r²SCAN+rVV10 gives cubic Au (110) grown on monoclinic MgMoO4 (110) a shortest interfacial contact distance of 2.45 Å and a dipole-induced potential shift at the interface of 0.675 eV.
r²SCAN+rVV10 gives orthorhombic IrGe (001) grown on tetragonal HfSiO4 (100) (remark: this method failed a lab check: work of separation) an ideal work of separation of 0.955 J/m2.
r²SCAN+rVV10 gives hexagonal LiPd (0001) grown on tetragonal Pa (110) an ideal work of separation of 3.75 J/m2, a shortest interfacial contact distance of 2.65 Å and a Φ(LiPd) − Φ(Pa) of 1.61 eV.
r²SCAN+rVV10 with HSE06 band edges predicts that Fm-3m YSe(100) on F-43m InP(110) (remark: this method failed a lab check: a barrier's change between two metals on one substrate) has an n-type SBH of 0.575 eV and a p-type SBH of 0.807 eV.
HSE06+SOC gives the GaSb/In0.3125Ga0.6875As0.4375Sb0.5625 interface, strained to GaSb (001) a CBO (In0.3125Ga0.6875As0.4375Sb0.5625 − GaSb) of -0.460 eV, a VBO (GaSb − In0.3125Ga0.6875As0.4375Sb0.5625) of 0.130 eV, a calculated band gap Eg of GaSb of 0.589 eV and a calculated band gap Eg of In0.3125Ga0.6875As0.4375Sb0.5625 of 0.259 eV.
r²SCAN+rVV10 with HSE06 band edges gives a film of cubic KI (110) on cubic ZnSe (110) a VBO (KI − ZnSe) of -1.17 eV and a CBO (KI − ZnSe) of 1.20 eV.
HSE06+SOC gives the In0.5625Al0.4375As0.4375P0.5625/In0.5Al0.5As interface, strained to AlP0.375Sb0.625 (110) a CBO (In0.5Al0.5As − In0.5625Al0.4375As0.4375P0.5625) of -0.0441 eV, a VBO (In0.5625Al0.4375As0.4375P0.5625 − In0.5Al0.5As) of -0.114 eV, a calculated band gap Eg of In0.5625Al0.4375As0.4375P0.5625 of 1.54 eV and a calculated band gap Eg of In0.5Al0.5As of 1.38 eV.
r²SCAN+rVV10 predicts that cubic ScAl3 (110) grown on trigonal CaMg2N2 (10-11) has a shortest interfacial contact distance of 1.84 Å and a dipole-induced potential shift at the interface of 2.50 eV.
r²SCAN+rVV10 gives TiSi2 (010) [Cmcm] grown on tetragonal Pd4Se (001) an ideal work of separation of 3.95 J/m2, a shortest interfacial contact distance of 2.26 Å and a Φ(TiSi2) − Φ(Pd4Se) of -0.523 eV.
r²SCAN+rVV10 predicts that Cmcm TaB(111) on Pnma NaMgF3(001) has a shortest interfacial contact distance of 2.08 Å and a dipole-induced potential shift at the interface of 1.13 eV.
r²SCAN+rVV10 with HSE06 band edges gives a bilayer with In2Se3-tet on top of HfSe2 (remark: this method failed a lab check: barrier for holes) a VBO (HfSe2 − In2Se3-tet) of -0.379 eV.
r²SCAN+rVV10 with HSE06 band edges predicts that I4/mcm CuAl2(101) on I4/mmm K2HgO2(001), fit 2 (remark: this method failed a lab check: a barrier's change between two metals on one substrate) has an n-type SBH of 1.80 eV and a p-type SBH of 1.48 eV.
HSE06+SOC gives the Ge/In0.1875Ga0.8125P0.625Sb0.375 interface, strained to Al0.9375Ga0.0625As (110) a VBO (Ge − In0.1875Ga0.8125P0.625Sb0.375) of 0.261 eV and a calculated band gap Eg of Ge of 0.670 eV.
r²SCAN+rVV10 predicts that cubic Pt (100) grown on tetragonal CoSn2 (110) has an ideal work of separation of 3.50 J/m2, a shortest interfacial contact distance of 2.60 Å and a Φ(Pt) − Φ(CoSn2) of 1.39 eV.
HSE06+SOC gives the In0.5625Ga0.4375As0.8125Sb0.1875/Al0.375Ga0.625Sb interface, strained to GaSb (001) a CBO (Al0.375Ga0.625Sb − In0.5625Ga0.4375As0.8125Sb0.1875) of 1.12 eV, a VBO (In0.5625Ga0.4375As0.8125Sb0.1875 − Al0.375Ga0.625Sb) of -0.192 eV, a calculated band gap Eg of In0.5625Ga0.4375As0.8125Sb0.1875 of 0.129 eV and a calculated band gap Eg of Al0.375Ga0.625Sb of 1.06 eV.
r²SCAN+rVV10 with HSE06 band edges predicts that F-43m BeSe(110) on F-43m ZnS(110) has a VBO (BeSe − ZnS) of 0.405 eV and a CBO (BeSe − ZnS) of 0.337 eV.